Calculations on a (111)-oriented surface of L12 Fe₃Ni (8.0 Å film) with DFT (r2SCAN) yield a net magnetization of 2.3 μB per atom.

Calculations on a two-dimensional structure of Mo1 Se1 Te1 [P6₃mc] (2 layers) with r2SCAN+D3(BJ) yield a cleaving energy of 0.5 J/m^2.

With DFT (PBEsol), we obtain for a neutral scandium-site vacancy (V(Sc)) (site 2 of 2) in S5 Sc6 [C2/m] (33-atom cell) an average DOS within approximately ±0.4 eV of the Fermi level of 0.456 states/eV per atom.

With DFT (r2SCAN), we obtain for a (110)-oriented surface of B1 Pd2 [Pnnm] (13.8 Å film) a work function φ of 4.3 eV.